Simulation summary

- surface-hydroxylated m-HfO2(-111) (2.3 OH_t and 2.3 OH_br per nm²), surface Hf atom (bonded to 6 O, and to F of the adsorbate; 1.7 Å below the adsorbate-free surface's top heavy atom; Hf-O 1.96 to 2.56 Å, Hf-adsorbate F 2.33 Å) beside reacted NF3 (split into FN (on O) and 2 × F (on Hf)), at a coverage of 0.76/nm²: HSE06 ΔSCF on r2SCAN+rVV10 geometries (remark: its lab check passed, but had no case like this; its calibration, in a metal, may not carry over; other products may be lower; less sure for a transition metal in a compound) Hf 4f7/2 binding energy (referenced to the vacuum level of the adsorbate-free surface, calibrated to one measured line) 21.89 eV